Compound	Symmetry	Case	Method	Mean lattice thermal conductivity at 300 K by the Boltzmann equation in PBEsol [W/(m K)]	Lattice thermal conductivity in its worst direction at 300 K by the Boltzmann equation in PBEsol [W/(m K)]	Ratio of the best direction's lattice thermal conductivity to the worst's at 300 K by the Boltzmann equation in PBEsol	Mean width of the phonons, as a share of their frequency, at 300 K by the Boltzmann equation in PBEsol [%]	Share of the lattice thermal conductivity that is tunnelling between modes at 300 K by the Boltzmann equation in PBEsol [%]
CdSbAs	Pna21, No. 33	temperature: 300	Boltzmann equation in PBEsol	2.76	2.60	1.13	1.90	2.23